We ran r2SCAN on monoclinic Li₂CrOCl₅ (Cm, #8) and found that its min. optical phonon freq. at Γ (imag. as negative) is 38.13 1/cm.
We ran SCAN on GeSi2 (I-4m2) (-3% biaxial strain in the (001) plane, other dimensions held) and found that its E_strain is 27.35 meV per atom and its mean in-plane stress (negative in compression) is -7.407 GPa.
When Rh7Ga (Fm-3m) (+2.4% uniaxial strain along [001]) is calculated with AM05, the cell volume per atom is 13.5 Å^3/atom.
We ran r2SCAN+rVV10 on tetragonal V₂Ni₃ (I4/mmm, #139) (remark: doubtful: it includes the strain energy of another functional's geometry) and found that its ΔE_f is -0.15 eV/atom.
When tetragonal MgVGe (P4/nmm, #129) (under 4 GPa) is calculated with HSE06, the cell volume per atom is 15.9 Å^3/atom.
We ran r2SCAN on ZrNb3C2N2 (P3m1) and found that its cell volume per atom is 11.6 Å^3/atom.
When CsCl-type MnPd ((110) biaxial strain, ε = -1%) is calculated with r2SCAN (remark: not the ground state), the net spin moment is 2.28 Bohr magnetons per atom.
We ran GFN1-xTB (tight binding) on tetragonal ordered Ge₀.₇₅Si₀.₂₅ (P4̄m2, #115) (under 4 GPa) (remark: doubtful: the gap is so narrow that the bands may be crossed or inverted) and found that its calculated smallest direct gap is 0.259 eV.
When antiperovskite Co₃InN is calculated with PBEsol+SOC, the net spin moment is 0.50 Bohr magnetons per atom.
We ran rVV10 on C15 LaCo₂ and found that its net spin moment is 0.41 Bohr magnetons per atom.
We ran HSE06 on cubic KPN₂ (Fd3̄m, #227) (remark: without LO-TO splitting) and found that its top zone-centre optical mode is 1351 1/cm.
We ran r2SCAN on trigonal ScInAlN₃ (P3m1, #156) ((0001) biaxial strain, ε = +2%) and found that its cell volume per atom is 11.1 Å^3/atom.